Simulation summary

## Zn<sub>12</sub>SbAs<sub>7</sub>O<sub>24</sub> [P1]
HSE06 results
calculated bandgap energy: 4.88 eV

## Ca3HfPd4 [P4/mmm], neutral Pd vacancy (8-fold site), 32-atom cell
r2SCAN results
remark: doubtful
density of electronic states g(E) within roughly 0.4 eV on either side of the Fermi level: 0.492 states/eV per atom

## V5Al2C3 [R-3m], neutral Al vacancy, 40-atom cell
HSE06 results
density of electronic states g(E) within roughly 0.4 eV on either side of the Fermi level: 0.415 states/eV per atom

## ScU<sub>3</sub>Co<sub>6</sub>Ge<sub>2</sub> [P3m1]
SevenNet-0 (machine-learned potential) results
isotropic aggregate V<sub>S</sub>: 1.409 km s⁻¹
θ<sub>D</sub> from elastic constants: 194.3 K